Simulation summary

reaction Si2H6* → 2 SiH3* on Si-terminated hexagonal MoSi2(10-11) / rev-vdW-DF2 (remark: not checked against measurements) / reaction energy at infinite separation of the adsorbed species -1.31 eV
bare Mo(110), reaction Mo(CO)6 → Mo(CO)5* + CO* at a full inhibitor layer of C6H6 (bound by C6H6 → C6H5* + ½ H2; 2.6 per nm²), less one molecule per cell,, 1.54 nm² cell / rev-vdW-DF2//r²SCAN+rVV10 (remark: not checked against measurements) / reaction energy with the products still adsorbed, referenced to the separated reactants -4.21 eV